Computed values

| formula | symmetry | case | functional | remark | result |
|---|---|---|---|---|---|
| GeS2 | I-42d | - | r2SCAN meta-GGA | - | average electron effective mass 0.87 mₑ |
| Li6TaBiO8 | Fmm2 | - | PET-OMat-S+D3(BJ) (machine-learned potential) | - | volume per atom 9.7 A^3/atom |
| InAlB2N4 | I-42m | - | DFT (PBEsol) | - | bulk modulus B0 241 GPa |
| C10H4Cl2N4S4 | P21/c | - | r2SCAN+D3(BJ)-ATM | - | enthalpy of formation 0.07 eV/atom |
| Pd3Cu2In2 | R-3m | - | SevenNet-0 (machine-learned potential) | - | volume per atom 16.5 A^3/atom |
| Co2TiCu2 | R-3m | - | DFT (PBEsol) | - | volume per atom 11.6 A^3/atom |
| Pb2SnZnTe4 | P4/mmm | at 6 GPa | vdW-DF-C09 | - | near-Fermi-level density of states (DOS, window half-width ≈ 0.2 eV) 0.194 states/eV per atom |
| Hg2ZnTe3 | P-3m1 | - | PBEsol+D3(BJ) | - | enthalpy of formation -0.08 eV/atom |
| GaBP2 | P-4m2 | - | optB88-vdW | without LO-TO splitting | ω_max(Γ) 661 1/cm |
| Fe3N8 | R-3m | spins up-up-down | DFT-LDA | - | total magnetic moment per atom 0.11 μB/atom |
| TlNaBi2Ti4O12 | Amm2 | - | DD-RSH-CAM | - | theoretical bandgap energy 3.73 eV |
| CrIn | P4/nmm | - | MACE-MPA-0 (machine-learned potential) | not the ground state | volume per atom 18.7 A^3/atom |
| BaSiTe3 | C2/m | - | HSE06 hybrid DFT | - | theoretical bandgap energy 1.68 eV |
| MnFe8Pt3Pd4 | P4mm | - | r2SCAN meta-GGA | without LO-TO splitting | ω_max(Γ) 291 1/cm |
| Ta2Sn3S6Se4 | P3m1 | - | r2SCAN+rVV10 | - | lattice parameter a 3.608 Å; c-axis lattice parameter 30.33 Å; mass density 5.954 g/cm³; ⟨dNN⟩ 2.567 Å; distance from tin to the closest atom in its first coordination shell 2.557 Å; d_max from Sn to its first coordination shell 2.655 Å |
| VPtSSe3 | P3m1 | on the lattice of TaPtSSe3 | r2SCAN meta-GGA | - | total magnetic moment per atom 0.17 μB/atom |